[scalar-relativistic r2SCAN] an isolated pair of neutral Cd and Tl atoms, lowest electronic state found: highest occupied orbital eigenvalue εH at 2.6 Å = -3.37 eV, highest occupied orbital eigenvalue εH at 2.8 Å = -3.25 eV